Simulation summary

r2SCAN with HSE06 band edges predicts that a crystalline WZr electrode on a-HfSiO$_4$ (remark: a learned potential made the glass; doubtful) has a hole barrier of 4.775 eV.

r2SCAN+rVV10 with HSE06 band edges predicts that AlGaN$_2$ (100) (Pmc2$_1$) [wurtzite (11-20)] covered by Cu$_3$TaS$_4$ (110) (P-43m) has a valence offset (film less substrate) of 0.45 eV and a conduction offset (film less substrate) of -1.10 eV.

r2SCAN+rVV10 with HSE06 band edges predicts that a Nb$_3$Se$_4$ (10-10) (P6$_3$/m)/Sr$_2$PdO$_3$ (001) (Immm) Schottky contact (remark: this method failed a lab check: a barrier's change between two metals on one substrate) has an electron barrier of 0.43 eV and a hole barrier of 1.60 eV.

DFT-r2SCAN predicts that crystalline Cu3Nb on amorphous Al2O3 with 2 O/nm² between them (remark: a learned potential made the glass; this method failed its lab check) has an effective work function of 4.552 eV.

r2SCAN+rVV10 gives Ga$_2$O$_3$ (0001) (R-3c) grown on MgBr$_2$ (0001) (P-3m1) a work of separation of 0.30 J/m², a shortest distance across of 2.90 Å and an interface dipole of 0.44 eV.

a dielectric-dependent hybrid + spin-orbit coupling gives BiGa0.25Sc0.75O3/SrTiO3 on SrTiO3(001) (remark: this method failed a lab check: barrier for electrons) an electron barrier from the first layer into the second of -0.775 eV.

r2SCAN+rVV10 with HSE06 band edges predicts that the 2D heterostructure Mo$_{0.25}$W$_{0.75}$Te$_2$/ZrS$_2$ (remark: unreliable, as it has next to no gap) has an electron barrier from the lower sheet into the upper of 1.177 eV.

r2SCAN with hybrid band edges gives the a-B$_{0.7}$La$_{0.3}$O$_{1.09}$N$_{0.27}$/GaN interface (remark: a learned potential made the glass) a hole barrier of 0.323 eV.